Calculated properties

Sc2In4Te3S5 [Pm] | OFR2 | density of electronic states g(E) within roughly 0.4 eV on either side of the Fermi level 0.323 states/eV per atom
Pt5ZnP [P4/mmm], at 10 GPa | r2SCAN | lattice constant a 3.844 Å | c-axis length 6.849 Å | calculated density 17.58 g/cm^3 | mean nearest-neighbor separation 2.490 Å | minimum first-shell distance around Pt 2.398 Å | d_max from Pt to its first coordination shell 2.767 Å
Zr2Ti3Ge4 [P21/c], +2.4% equibiaxial strain in (001) | PET-OMat-S (machine-learned potential) | strain energy 16.22 meV/atom | direction-averaged in-plane stress σ_ip (positive for tension) 6.013 GPa
BTe [Fmm2] | rev-vdW-DF2 | average volume per atom 21.1 Å^3/atom
PtMoO4 [P2/c] | r2SCAN | formation energy -1.36 eV per atom
Au5SnSb [P4/mmm] | SevenNet-0 (machine-learned potential) | average volume per atom 21.4 Å^3/atom
RbAsBr4 [C2] | SevenNet-l3i5 (machine-learned potential) | shear modulus (VRH average) 1.93 GPa | Young's modulus E in the Hill approximation 5.16 GPa | polycrystalline Poisson's ratio ν (Hill average) 0.334 | polycrystalline longitudinal sound velocity 1.566 km/s | transverse wave speed c_T in a polycrystalline solid 0.781 km/s | elastic-constant Debye temperature T_D 75.12 K
monoclinic SrBiO3 | PBEsol | computed VBM–CBM gap 0.39 eV
La3RhS2 [I4/mmm] | PBEsol (remark: doubtful) | density of electronic states g(E) within roughly 0.2 eV on either side of the Fermi level 0.815 states/eV per atom
NaCl3 [R-3m], +1% [1-100] uniaxial strain | HSE06 | computed VBM–CBM gap 3.66 eV
Al2Si4S11 [P-1] | rev-vdW-DF2 | average volume per atom 23.8 Å^3/atom
CoSi2 [Pnnm] | LDA | formation energy -0.33 eV per atom [lab value: CoSi2 (Fm-3m): formation enthalpy = -24.6 kcal/mol (298 K)]
MgTa2S4 [Imm2], under 4 GPa pressure | HSE06 | computed VBM–CBM gap 0.56 eV
Ni2In3 [P-3m1], +2.4% [0001] uniaxial strain | SCAN | density of electronic states g(E) within roughly 0.2 eV on either side of the Fermi level 0.300 states/eV per atom
Pb4Sn3Se7 [R3m] | r2SCAN | formation energy -0.56 eV per atom
ZrNbSi2Bi2 [P4mm] | r2SCAN | elastic stiffness constant C33 165.3 GPa | elastic stiffness constant C44 94.42 GPa | polycrystalline Poisson's ratio ν (Hill average) 0.212 | polycrystalline longitudinal sound velocity 4.893 km/s | transverse wave speed c_T in a polycrystalline solid 2.957 km/s | elastic-constant Debye temperature T_D 355.3 K
Ir4B [R-3m], lattice fixed to that of Pt4B | WC | computed VBM–CBM gap 0.00 eV
Rb2TeO2F4 [I4/m], -2.25% [100] uniaxial strain | HSE06 | computed VBM–CBM gap 5.39 eV
Cu2Sc2SiGeSe8 [C2] | r2SCAN | computed VBM–CBM gap 1.23 eV
YGaPbSi [P4/mmm] | rMGGAC | density of electronic states g(E) within roughly 0.2 eV on either side of the Fermi level 0.420 states/eV per atom
OsHBr2Cl4 [C2/m], -2% biaxial strain in the (100) plane | r²SCAN+D3(BJ) | computed VBM–CBM gap 0.69 eV
Rh4NiCu [P3m1], -2.4% [0001] uniaxial strain | PBEsol+SOC | net magnetic moment μ 0.23 μB/atom
Pb2GeBr6 [R-3m] | rVV10 | average volume per atom 33.5 Å^3/atom
FePt5 [Cmmm] | EAM (force field) | lowest zone-centre optic mode frequency (negative when imaginary) 91.85 1/cm